Calculated properties

1. Sc5O2 (space group C2/c): r2SCAN weight gain in the first step of nickel uptake 27.9 %
2. orthorhombic La2NiGaSi2 (space group Imm2): r2SCAN weight gain in the first step of nickel uptake 12.7 %
3. TaNbC2 (space group R-3m): r2SCAN weight gain in the first step of nickel uptake 19.7 %